1. Mg₃CdPb₂ (space group P4̄m2): r2SCAN meta-GGA calculated energy gap 0.00 eV
2. Fe₂O₃ (space group P6̄m2): r2SCAN+U incompressibility 87 GPa; vs lab value: Fe2O3 (hematite, R-3c): bulk modulus = 207 GPa (298 K, adiabatic, polycrystalline average)
3. ScNi₂(211) surface (space group Fd3̄m), non-spin-polarized: r2SCAN meta-GGA γ_surf 2.10 J/m^2
4. Cu₃Sn₂O₅ (space group Cmc2₁): HSE06+D3 density 7.35 g/cm³
5. Ta2NbCo9 (space group R-3m), (02-21) surface: r2SCAN meta-GGA γ_surf 2.62 J/m^2
6. Sc₂PtAl(331) surface (space group Fm3̄m): r2SCAN meta-GGA work function Φ 3.62 eV
7. Li₂Au₅Al (space group Pbam): r2SCAN meta-GGA calculated energy gap 0.00 eV
8. AlBO3 (space group C2/c), element: O, temperature: 1200, vacancies: 2: PET-MAD, by classical dynamics (remark: an upper limit) log₁₀ of the oxygen self-diffusion coefficient (or its upper limit) from molecular dynamics with a universal machine-learning potential at 1200 K with 2% of O sites vacant -8.20 cm²/s, base-10 logarithm of the oxygen ion conductivity (or its upper limit) at 1200 K with 2% vacancies on the oxygen sublattice from molecular dynamics using a universal machine-learning potential -2.54 S/cm
9. ZrRuO4 (space group P-1): r2SCAN meta-GGA net spin moment 0.01 μB per atom
10. Fe₄CoPd₃Al₈ (space group I4/mmm): r2SCAN+rVV10 net spin moment 0.16 μB per atom
11. MoMn (space group Pm3̄m), j: 1.0, double counting: fixed, bands: r2scan, kelvin: 600: r2SCAN+DMFT at 600 K with J = 1 eV and a fixed double counting, paramagnetic paramagnetic DMFT band gap 0.0 eV, largest long-time local moment (z component, paramagnetic DMFT) 1.59 Bohr magnetons, largest single-axis instantaneous local moment from dynamical mean-field theory 2.53 Bohr magnetons
12. Mn₆CrO₇ (space group P4₂/mmc): r2SCAN+U enthalpy of formation -1.94 eV per atom
13. AgCuFe₂Se₄ (space group I4̄): HSEsol calculated energy gap 1.35 eV
14. SrCoMoN₃ (space group P2₁): r2SCAN meta-GGA net spin moment 0.33 μB per atom
15. Mn₂WO₇ (space group P2₁/c): r2SCAN+U+rVV10 calculated minimum direct band gap 1.05 eV
16. LiCd2InTe4 (space group I-4), (102) surface: r2SCAN meta-GGA γ_surf 0.31 J/m^2